Calculated properties

trigonal Mg3STe2 [P-3m1]; PET-OMAD-S (machine-learned potential); shear modulus (Hill average): 32.77 GPa; Young's modulus (Hill average): 82.22 GPa; elastic constant C11: 94.24 GPa; elastic constant C12: 36.60 GPa; elastic constant C13: 35.39 GPa; elastic constant C33: 98.89 GPa
hexagonal Cu5Pt [P-62m]; EAM (force field); shear modulus (Hill average): 53.76 GPa; Young's modulus (Hill average): 143.4 GPa; elastic constant C11: 236.7 GPa; elastic constant C12: 129.6 GPa; elastic constant C13: 78.69 GPa; elastic constant C33: 253.4 GPa
monoclinic ZrZn2O4 [C2/m]; MACE-MPA-0 (machine-learned potential); shear modulus (Hill average): 40.88 GPa; Young's modulus (Hill average): 111.0 GPa; Poisson's ratio (Hill average): 0.358; longitudinal speed of sound in a polycrystal: 6.080 km/s; transverse speed of sound in a polycrystal: 2.860 km/s; elastic Debye temperature: 401.8 K
monoclinic SiGe3O8 [C2]; r2SCAN; shear modulus (Hill average): 28.15 GPa; Young's modulus (Hill average): 56.81 GPa; highest zone-centre vibration of the computed cell: 1071 cm⁻¹; energy of mixing from SiO2 and GeO2 in the P41212 structure: 6.821 meV/atom; Poisson's ratio (Hill average): 0.009; longitudinal speed of sound in a polycrystal: 3.993 km/s
tetragonal Tl3CuAs2Se2 [P-4m2]; PBEsol; shear modulus (Hill average): 18.25 GPa; Young's modulus (Hill average): 48.85 GPa; elastic constant C11: 82.03 GPa; elastic constant C12: 28.36 GPa; elastic constant C13: 42.80 GPa; elastic constant C33: 62.55 GPa
monoclinic Pb2GeSiO8 [C2/m]; SevenNet-0+D3(BJ) (machine-learned potential); shear modulus (Hill average): 66.66 GPa; Young's modulus (Hill average): 178.9 GPa; Poisson's ratio (Hill average): 0.342; longitudinal speed of sound in a polycrystal: 5.944 km/s; transverse speed of sound in a polycrystal: 2.915 km/s; elastic Debye temperature: 433.8 K
rhombohedral Cd2Pb3SeTe4 [R-3m]; PBEsol; shear modulus (Hill average): 20.80 GPa; Young's modulus (Hill average): 54.93 GPa; elastic constant C11: 79.12 GPa; elastic constant C12: 35.86 GPa; elastic constant C13: 40.20 GPa; elastic constant C33: 69.07 GPa
trigonal Mo3NbTa2C3 [P3m1]; PET-OMat-S (machine-learned potential); shear modulus (Hill average): 112.1 GPa; Young's modulus (Hill average): 291.6 GPa; elastic constant C11: 424.6 GPa; elastic constant C12: 132.1 GPa; elastic constant C13: 165.1 GPa; elastic constant C33: 417.6 GPa
rhombohedral LaKTe2 [R3m]; PET-MAD-S 1.6 (machine-learned potential); shear modulus (Hill average): 13.87 GPa; Young's modulus (Hill average): 35.01 GPa; elastic constant C11: 46.61 GPa; elastic constant C12: 15.45 GPa; elastic constant C13: 13.51 GPa; elastic constant C33: 42.99 GPa
FeRu3Ga12 [Amm2]; PET-OMat-S+D3(BJ) (machine-learned potential); shear modulus (Hill average): 63.88 GPa; Young's modulus (Hill average): 161.2 GPa; highest zone-centre vibration of the computed cell: 323.9 cm⁻¹; energy of mixing from FeGa3 and RuGa3 in the P42/mnm structure: 6.778 meV/atom; Poisson's ratio (Hill average): 0.262; longitudinal speed of sound in a polycrystal: 5.219 km/s
hexagonal VZrAs2 [P63mc]; SevenNet-l3i5 (machine-learned potential) (remark: not the ground state); shear modulus (Hill average): 40.48 GPa; Young's modulus (Hill average): 108.0 GPa; elastic constant C11: 145.6 GPa; elastic constant C12: 83.32 GPa; elastic constant C13: 99.01 GPa; elastic constant C33: 122.2 GPa
monoclinic Pb4S2SeTe [C2/m]; PET-OMat-S (machine-learned potential); shear modulus (Hill average): 21.83 GPa; Young's modulus (Hill average): 56.74 GPa; Poisson's ratio (Hill average): 0.299; longitudinal speed of sound in a polycrystal: 3.152 km/s; transverse speed of sound in a polycrystal: 1.687 km/s; elastic Debye temperature: 181.1 K
AgMgVSO3 [P1]; MACE-MPA-0 (machine-learned potential); shear modulus (Hill average): 10.04 GPa; Young's modulus (Hill average): 27.02 GPa; Poisson's ratio (Hill average): 0.346; longitudinal speed of sound in a polycrystal: 3.572 km/s; transverse speed of sound in a polycrystal: 1.734 km/s; elastic Debye temperature: 218.5 K
orthorhombic Pt4NbTa3 [Fmm2]; PET-OMAD-S (machine-learned potential); shear modulus (Hill average): 108.2 GPa; Young's modulus (Hill average): 283.1 GPa; highest zone-centre vibration of the computed cell: 230.9 cm⁻¹; energy of mixing from NbPt and TaPt in the Pmma structure: -1.265 meV/atom; Poisson's ratio (Hill average): 0.308; longitudinal speed of sound in a polycrystal: 4.599 km/s
In4PAsSb2 [P-4m2]; LDA; shear modulus (Hill average): 24.43 GPa; Young's modulus (Hill average): 63.69 GPa; elastic constant C11: 91.14 GPa; elastic constant C12: 28.60 GPa; elastic constant C13: 42.90 GPa; elastic constant C33: 75.53 GPa
tetragonal Sr2SH2 [I4/mmm]; PET-MAD-S 1.6 (machine-learned potential); shear modulus (Hill average): 28.12 GPa; Young's modulus (Hill average): 70.72 GPa; elastic constant C11: 127.7 GPa; elastic constant C12: 4.75 GPa; elastic constant C13: 17.57 GPa; elastic constant C33: 102.7 GPa
triclinic Mg2Si3GeO10 [P-1]; MACE-MPA-0 (machine-learned potential); shear modulus (Hill average): 91.53 GPa; Young's modulus (Hill average): 230.9 GPa; Poisson's ratio (Hill average): 0.261; longitudinal speed of sound in a polycrystal: 8.771 km/s; transverse speed of sound in a polycrystal: 4.987 km/s; elastic Debye temperature: 758.4 K
Zr2TaRh [P4/mmm]; PET-OMat-S (machine-learned potential); shear modulus (Hill average): 34.25 GPa; Young's modulus (Hill average): 95.24 GPa; elastic constant C11: 175.7 GPa; elastic constant C12: 160.6 GPa; elastic constant C13: 115.9 GPa; elastic constant C33: 177.1 GPa
tetragonal AlAgSiO4 [I-4]; PET-MAD-S 1.6+D3(BJ) (machine-learned potential); shear modulus (Hill average): 32.80 GPa; Young's modulus (Hill average): 86.67 GPa; elastic constant C11: 131.3 GPa; elastic constant C12: 59.65 GPa; elastic constant C13: 63.79 GPa; elastic constant C33: 96.70 GPa
monoclinic KCsC8N6 [Cm]; PET-MAD-S 1.6 (machine-learned potential); shear modulus (Hill average): 4.03 GPa; Young's modulus (Hill average): 10.82 GPa; highest zone-centre vibration of the computed cell: 2138 cm⁻¹; Poisson's ratio (Hill average): 0.340; longitudinal speed of sound in a polycrystal: 3.038 km/s; transverse speed of sound in a polycrystal: 1.495 km/s
rhombohedral Sn4AgCo2 [R-3m]; MACE-MPA-0 (machine-learned potential); shear modulus (Hill average): 37.89 GPa; Young's modulus (Hill average): 98.84 GPa; elastic constant C11: 131.3 GPa; elastic constant C12: 56.70 GPa; elastic constant C13: 57.72 GPa; elastic constant C33: 152.3 GPa
TaNb3As4O4 [Cm]; MACE-MPA-0 (machine-learned potential); shear modulus (Hill average): 23.30 GPa; Young's modulus (Hill average): 63.00 GPa; Poisson's ratio (Hill average): 0.352; longitudinal speed of sound in a polycrystal: 4.326 km/s; transverse speed of sound in a polycrystal: 2.067 km/s; elastic Debye temperature: 251.3 K
rhombohedral InCdPTe [R3m]; PET-OMat-S (machine-learned potential); shear modulus (Hill average): 17.53 GPa; Young's modulus (Hill average): 46.29 GPa; elastic constant C11: 70.55 GPa; elastic constant C12: 27.52 GPa; elastic constant C13: 27.11 GPa; elastic constant C33: 83.20 GPa
monoclinic InB3P2Sb2 [C2]; PBEsol; shear modulus (Hill average): 68.43 GPa; Young's modulus (Hill average): 168.1 GPa; Poisson's ratio (Hill average): 0.228; Vickers hardness (empirical estimate): 10.33 GPa; longitudinal speed of sound in a polycrystal: 5.996 km/s; transverse speed of sound in a polycrystal: 3.559 km/s
InAlSe2 [C2/c]; PBEsol; shear modulus (Hill average): 13.36 GPa; Young's modulus (Hill average): 33.08 GPa; Poisson's ratio (Hill average): 0.238; longitudinal speed of sound in a polycrystal: 2.802 km/s; transverse speed of sound in a polycrystal: 1.642 km/s; elastic Debye temperature: 185.1 K
trigonal Ta2Li2SeS3 [P3m1]; PET-OMat-S (machine-learned potential); shear modulus (Hill average): 50.09 GPa; Young's modulus (Hill average): 124.3 GPa; elastic constant C11: 169.2 GPa; elastic constant C12: 60.94 GPa; elastic constant C13: 37.99 GPa; elastic constant C33: 122.7 GPa
hexagonal KBC [P-6m2]; PET-OMAD-S (machine-learned potential); shear modulus (Hill average): 105.9 GPa; Young's modulus (Hill average): 241.6 GPa; elastic constant C11: 367.9 GPa; elastic constant C12: 29.52 GPa; elastic constant C13: 14.19 GPa; elastic constant C33: 200.9 GPa
monoclinic Ge2Bi2Te3Se3 [Cm]; rVV10; shear modulus (Hill average): 12.66 GPa; Young's modulus (Hill average): 32.67 GPa; highest zone-centre vibration of the computed cell: 276.8 cm⁻¹; energy of mixing from GeBiTe3 and GeBiSe3 in the P-31m structure: 7.369 meV/atom; Poisson's ratio (Hill average): 0.290
orthorhombic PdV4 [Fmmm]; PET-OMat-S (machine-learned potential); shear modulus (Hill average): 40.75 GPa; Young's modulus (Hill average): 113.5 GPa; Poisson's ratio (Hill average): 0.392; longitudinal speed of sound in a polycrystal: 5.556 km/s; transverse speed of sound in a polycrystal: 2.338 km/s; elastic Debye temperature: 328.0 K
rhombohedral ZnSiO3 [R-3c]; MACE-MPA-0 (machine-learned potential); shear modulus (Hill average): 36.66 GPa; Young's modulus (Hill average): 98.64 GPa; elastic constant C11: 212.5 GPa; elastic constant C12: 114.8 GPa; elastic constant C13: 55.47 GPa; elastic constant C33: 132.8 GPa
tetragonal Al2Ru [I4/mmm]; PET-OMAD-S (machine-learned potential); shear modulus (Hill average): 108.9 GPa; Young's modulus (Hill average): 268.1 GPa; elastic constant C11: 281.1 GPa; elastic constant C12: 114.9 GPa; elastic constant C13: 112.4 GPa; elastic constant C33: 255.0 GPa
orthorhombic Cd3SSeTe [Imm2]; Stillinger-Weber (force field); shear modulus (Hill average): 27.72 GPa; Young's modulus (Hill average): 70.27 GPa; Poisson's ratio (Hill average): 0.267; longitudinal speed of sound in a polycrystal: 3.961 km/s; transverse speed of sound in a polycrystal: 2.232 km/s; elastic Debye temperature: 241.6 K